At the DFT-r2SCAN level, Ba3Ir2H12 in P-3m1, no. 164 shows a maximum polar-mode LO frequency ωLO of 2049 cm-1. According to DFT-r2SCAN, AgGa5Se4S4 in P-42m, no. 111 (at 600 K) has a frequency ω at which the normalized cumulative κL of 100 nm grains reaches 50% of 50 cm-1 and a frequency ω at which the normalized cumulative κL of 100 nm grains reaches 90% of 113 cm-1. At the DFT-r2SCAN level, farringtonite trimagnesium phosphate in P21/c, no. 14 shows a Mg phonon band center of 332 cm-1, a P phonon band center of 657 cm-1 and an O phonon band center of 527 cm-1. According to DFT-r2SCAN, Ba2YScO5 in Cmc21, no. 36 has a maximum thickness-shear electromechanical coupling coefficient k² of 8.6 %, a maximum e31,f of 1.01 C m⁻² and a maximum energy harvesting figure of merit of 6.2 GPa. According to DFT-r2SCAN, ordered HgGe0.5Si0.5P2 in I-4, no. 82 has a static dielectric constant κ of 17. At the r²SCAN with spin–orbit coupling level, Ag2GeTe3 in Cc, no. 9 (remark: The undoped crystal's own electrons and holes change the coefficient by 10 μV/K or more up to 10¹⁹ per cm³ at 300 K, up to 10¹⁹ at 600 K and up to 10²⁰ at 900 K, and the second set's often at heavier doping and lower temperature too. Those values, of which some even have their sign reversed, hang on the gap, and on giving electrons and holes the same relaxation time. r2SCAN usually makes a gap too narrow. HSE06 gives these bands a gap of 0.27 eV) shows an undoped Seebeck coefficient at 300 K of -78 uV/K, an undoped Seebeck coefficient at 600 K of -50 uV/K and an undoped Seebeck coefficient at 900 K of -23 uV/K. According to DFT-r2SCAN, AgSc5S8 in F-43m, no. 216 (at 300 K) has a lattice thermal conductivity (kL) of 3.0 W/mK, an isotope-pure lattice thermal conductivity (LTC) of 3.1 W/mK, a κph with boundary scattering for 100 nm grains of 1.8 W/mK, a phonon thermal diffusivity of 1.8 mm²/s, a heat capacity at constant volume (Cv) of 1.70 MJ/(m³ K) and a specific-heat-weighted anharmonic phonon linewidth in percent of frequency of 1.7. According to DFT-r2SCAN, Na3AlAs2 in Ibam, no. 72 has a ΔE_hull of 0.0 meV atom⁻¹, an atomization energy per atom of 2.76 eV/atom and a D_calc of 2.82 g/cm^3. Experiment gives it a density of 2.8 g/cm³ (orthorhombic, calculated from lattice parameters, X-ray). According to DFT-r2SCAN, wurtzite boron arsenide (at 600 K) has a lattice thermal conductivity κL in the a direction of 360 W/mK, a phonon thermal conductivity along b of 360 W/mK and a lattice thermal conductivity along the c axis of 290 W/mK. According to DFT-r2SCAN, magnesium oxide in P63/mmc, no. 194 (at 600 K) has a median phonon MFP for thermal transport of 5.5 nm, a median group velocity vg of the heat carriers of 4.7 km s⁻¹ and a median relaxation time of heat-carrying phonons of 1.1 ps. At the DFT-r2SCAN level, Pd2Zn in Pnma, no. 62 shows a per-axis rms displacement of Pd atoms from equilibrium at 298 K of 0.080 angstrom and a per-axis rms displacement of Zn atoms from equilibrium at 298 K of 0.088 angstrom. At the r²SCAN with spin–orbit coupling level, electrons in RhSbSe in P213 (remark: The undoped crystal's own electrons and holes change the coefficient by 10 μV/K or more up to 10¹⁸ per cm³ at 600 K and up to 10¹⁹ at 900 K, and the second set's often at heavier doping and lower temperature too. Those values, of which some even have their sign reversed, hang on the gap, and on giving electrons and holes the same relaxation time. r2SCAN usually makes a gap too narrow. HSE06 gives these bands a gap of 1.13 eV) shows a S (900 K, doping 1e+18 cm⁻³) of 128 uV/K, a S (900 K, doping 1e+19 cm⁻³) of -424 uV/K, a S (900 K, doping 1e+20 cm⁻³) of -406 uV/K and a S (900 K, doping 1e+21 cm⁻³) of -211 uV/K. According to r²SCAN+U+rVV10, vanadium(III) oxybromide in Pmmn, no. 59 (at 600 K) has a lattice thermal conductivity (kL) of 4.5 W/mK, an isotope-pure lattice thermal conductivity (LTC) of 4.5 W/mK, a κph with boundary scattering for 100 nm grains of 3.6 W/mK, a phonon thermal diffusivity of 2.1 mm²/s, a heat capacity at constant volume (Cv) of 2.19 MJ/(m³ K) and a specific-heat-weighted anharmonic phonon linewidth in percent of frequency of 3.7. At the DFT-r2SCAN level, Sn5O2(PO4)2 in P-1 (at 300 K) shows a cubic anharmonic force as a percentage of the harmonic force at classical thermal displacements of 14, a four-phonon share of heat-carrying phonon scattering in per cent of 26 and a coherence contribution to lattice thermal conductivity in percent of 36. According to r²SCAN+U, Ca3Mn2Si4O14 in C2/c (at 300 K) has a frequency ω at which the normalized cumulative κL of 100 nm grains reaches 50% of 77 cm-1 and a frequency ω at which the normalized cumulative κL of 100 nm grains reaches 90% of 337 cm-1. At the HSE06 with spin–orbit coupling level, conduction electrons in SrLaAsTe in R3m, no. 160 shows a maximum power factor divided by relaxation time at 300 K of 11 ×10¹⁰ W/(m K² s), a maximum power factor divided by relaxation time at 600 K of 30 ×10¹⁰ W/(m K² s) and a maximum power factor divided by relaxation time at 900 K of 52 ×10¹⁰ W/(m K² s). At the DFT-r2SCAN level, Ba2HfO4 in I4/mmm shows an effective LO phonon energy ħω_LO of 59 meV. According to r²SCAN+rVV10, cesium thiocyanate in Pnma, no. 62 has an average self-force constant of Cs of 32 N/m, an average self-force constant of C of 746 N/m, an average self-force constant of N of 568 N/m and an average self-force constant of S of 211 N/m. At the r²SCAN with spin–orbit coupling level, electrons in AgP3O8 in C2/m shows a S (300 K, doping 1e+18 cm⁻³) of -419 uV/K, a S (300 K, doping 1e+19 cm⁻³) of -227 uV/K and a S (300 K, doping 1e+20 cm⁻³) of -76 uV/K. According to r²SCAN+rVV10, InSbSe in Cm (at 600 K) has a lattice thermal conductivity (kL) of 1.4 W/mK, an isotope-pure lattice thermal conductivity (LTC) of 1.4 W/mK, a κph with boundary scattering for 100 nm grains of 1.0 W/mK, a phonon thermal diffusivity of 0.97 mm²/s, a heat capacity at constant volume (Cv) of 1.39 MJ/(m³ K) and a specific-heat-weighted anharmonic phonon linewidth in percent of frequency of 3.1. According to DFT-r2SCAN, Sr2Ru2O7 in Fd-3m, no. 227 has a first-neighbor distance r(Ru–O) of 1.96 angstrom and a first-neighbor distance r(Sr–O) of 2.26 angstrom. At the DFT-r2SCAN level, SrBe2N2 in I4/mcm, no. 140 shows a maximum polar-mode LO frequency ωLO of 1093 cm-1. According to r²SCAN+U, double perovskite Y2CoMnO6 (at 600 K) has a κL along a in a single 100 nm grain of 2.7 W/mK, a κL ∥ b (within one 100 nm grain) of 2.8 W/mK and a lattice thermal conductivity along the c axis within a single 100 nm grain of 2.8 W/mK. According to DFT-r2SCAN, Mg2HfO4 in C2/m, no. 12 has a static dielectric constant κ of 13.